compound & theory & remark & result \\
\hline
a-Te$_{0.66}$Ge$_{0.17}$In$_{0.12}$Ag$_{0.05}$ & r²SCAN with HSE06's shift & a learned potential made the glass & RI at 1550 nm 4.572 \\
amorphous Al54B25Si16Sr5 oxide & r2SCAN & a learned potential made the glass & static dielectric constant 6.86 \\
amorphous Si84Ca16 oxynitride with 18% N & r²SCAN with HSE06's shift & a learned potential made the glass & calculated E$_{g}$ (Tauc) 5.80 eV; RI at 633 nm 1.607 \\
a-Mg$_{0.5}$Al$_{0.28}$Ta$_{0.13}$Si$_{0.09}$O$_{1.42}$ & a learned potential & - & ρ$_{mass}$ 3.911 g/cm³; atom density 83.34 atoms/nm³; average coordination number of the cations 4.787 \\
amorphous Ge29Si18Se53 & r2SCAN & a learned potential made the glass & static dielectric constant 12.1 \\
a-Al$_{0.89}$Si$_{0.11}$O$_{1.55}$ & r²SCAN with HSE06's shift & a learned potential made the glass & calculated E$_{g}$ (Tauc) 5.72 eV; RI at 633 nm 1.646 \\
a-S$_{0.46}$Te$_{0.35}$Ge$_{0.19}$ & r²SCAN+rVV10 & a learned potential made the glass & mass density ρ$_{m}$ 3.978 g/cm³; E 17.2 GPa; average coordination number Z 2.45; mean bond length 2.404 Å; energy of formation -0.110 eV atom⁻¹ \\
a-B$_{0.61}$Si$_{0.22}$Ca$_{0.17}$O$_{1.53}$ & r²SCAN with HSE06's shift & a learned potential made the glass & calculated E$_{g}$ (Tauc) 7.19 eV; RI at 633 nm 1.540 \\
amorphous Si70B23Ba7 oxynitride with 65% N & r²SCAN+rVV10 & a learned potential made the glass & mass density ρ$_{m}$ 2.944 g/cm³; E 143 GPa; average coordination number of the cations 4.04; mean bond length 1.834 Å; energy of formation -1.64 eV atom⁻¹ \\
amorphous aluminum silicon zirconium oxynitride (Al$_{0.5}$Si$_{0.45}$Zr$_{0.05}$O$_{1.006}$N$_{0.496}$) & r2SCAN & a learned potential made the glass & static dielectric constant 7.86 \\
amorphous Sn34Ga28Zn26Si12 oxide & r²SCAN with HSE06's shift & a learned potential made the glass & RI at 633 nm 1.916 \\
a-S$_{0.66}$Ge$_{0.19}$As$_{0.15}$ & r2SCAN & a learned potential made the glass & static dielectric constant 6.56 \\